compound, symmetry, case, method, result
NbSi2C3, P3m1, "-3.6% equibiaxial strain in (11-20), other strain components zero", PET-OMat-S (machine-learned potential), ΔE vs. the undeformed cell 49.23 meV/atom; average in-plane stress (tensile positive) -20.03 GPa
Mo4Se7Te, Cm, "ε_[001] = +2%, uniaxial", PET-OMat-S+D3(BJ) (machine-learned potential), ΔE vs. the undeformed cell 3.804 meV/atom; uniaxial tensile stress (negative in compression) 2.890 GPa